Calculated properties

| compound | symmetry | theory | PDOS(EF) of yttrium 4d orbitals per eV per atom of Y | PDOS(EF) of palladium 4d orbitals per eV per atom of Pd | PDOS(EF) of copper 3d orbitals per eV per atom of Cu |
|---|---|---|---|---|---|
| YPdCu | Cmcm | r2SCAN meta-GGA | 0.81 | 0.14 | 0.14 |